DFT results

- Y3InO in I4/mmm: r2SCAN meta-GGA (remark: metallic, and in good metals electrons carry most of the heat) Pugh's ratio B/G 2.24, longitudinal sound velocity 4.53 km/s, transverse acoustic velocity 2.40 km/s, mean sound velocity vm 2.68 km/s, T_Debye 279 K, minimum phonon thermal conductivity 0.64 W/mK
- CsPuSF2 in Cmcm: r2SCAN meta-GGA mean atoms-in-molecules (AIM) basin volume for Cs 35.5 Å³, mean atoms-in-molecules (AIM) basin volume for Pu 20.2 Å³, mean atoms-in-molecules (AIM) basin volume for S 33.2 Å³, mean atoms-in-molecules (AIM) basin volume for F 16.9 Å³